DFT results

zinc-blende-type Al0.75Sc0.25N alloyed with Ga at a cation fraction of 50%, zero stress, one Ga24Sc12Al12N48 special quasirandom structure (SQS) | HSE06 on r²SCAN+rVV10 geometries (remark: not checked against measurements) | energy relative to the wurtzite phase: 71.0 meV per formula unit
rock salt AlN with compensating vacancies on 4.17% of the cation sites and compensating vacancies on 4.17% of the N sites, Al46N46 cell at its equilibrium lattice parameters | HSE06 on r²SCAN+rVV10 geometries (remark: the same calculation in r2SCAN+rVV10 missed its lab check) | energy relative to the wurtzite phase: 236.5 meV per formula unit
GaN in the NaCl (B1) structure containing 12.5% magnesium and 12.5% silicon on the metal sites, zero stress, one Ga36Mg6Si6N48 special quasirandom structure (SQS) | PBEsol (remark: the same calculation in r2SCAN+rVV10 missed its lab check) | energy relative to the wurtzite phase: 664.2 meV per formula unit
zinc-blende-type AlN alloyed with In at a cation fraction of 16.7%, zero stress, one Al40In8N48 special quasirandom structure (SQS) | LDA (remark: not checked against measurements) | energy relative to the wurtzite phase: 12.6 meV per formula unit
rocksalt-structured Zn0.67Mg0.33O with substitutional Ti (2.08% of cation sites) and charge-compensating cation vacancies (2.08% of cation sites), zero stress, one Zn30Mg16TiO48 special quasirandom structure (SQS) | r²SCAN+rVV10 (remark: this method missed its lab check) | energy relative to the wurtzite phase: -20.3 meV per formula unit
rock salt ZnO with Mg on 25% of the cation sites, stress-free, one quasi-random Zn36Mg12O48 cell | r²SCAN (remark: the same calculation in r2SCAN+rVV10 missed its lab check) | energy relative to the wurtzite phase: 100.0 meV per formula unit
rock salt AlN with Zn on 6.25% of the cation sites and Mo on 2.08% of the cation sites, stress-free, one quasi-random Al44Zn3MoN48 cell | r²SCAN (remark: the same calculation in r2SCAN+rVV10 missed its lab check) | energy relative to the wurtzite phase: 355.4 meV per formula unit
rock salt Al0.83Sc0.17N with Y on 2.08% of the cation sites, stress-free, one quasi-random Al39Sc8YN48 cell | HSE06 on r²SCAN+rVV10 geometries (remark: the same calculation in r2SCAN+rVV10 missed its lab check) | energy relative to the wurtzite phase: 221.1 meV per formula unit